{"compound": "Nb3VMo3Ru", "space_group": "Pmmm", "system": "no spin", "method": "r2SCAN meta-GGA", "formation energy [eV/atom]": -0.19}